With GGA-PBEsol, we obtain for PdAs<sub>2</sub>O<sub>6</sub> in P-31m a magnetic moment per atom of 0.00 Bohr magnetons per atom.

Calculations on Y<sub>2</sub>CuS in Cmcm with r2SCAN+rVV10 yield a magnetic moment per atom of 0.00 Bohr magnetons per atom.

With r²SCAN, we obtain for Sc<sub>3</sub>Ti<sub>4</sub>N<sub>8</sub> in C2/m a magnetic moment per atom of 0.00 Bohr magnetons per atom.

With r2SCAN+rVV10, we obtain for Ti3CrCo2 in Cmmm a magnetic moment per atom of 0.35 Bohr magnetons per atom.

With r²SCAN, we obtain for Mn<sub>7</sub>GeN<sub>2</sub> in P4/mmm a magnetic moment per atom of 0.26 Bohr magnetons per atom.

Calculations on Ac5C2Br9 in P-1 with r²SCAN yield a magnetic moment per atom of 0.00 Bohr magnetons per atom.

With r²SCAN, we obtain for γ-Y<sub>2</sub>Si<sub>2</sub>O<sub>7</sub> a magnetic moment per atom of 0.00 Bohr magnetons per atom.

With r²SCAN, we obtain for Ba<sub>2</sub>Mg<sub>6</sub>Sn<sub>3</sub> in P-62m a magnetic moment per atom of 0.00 Bohr magnetons per atom.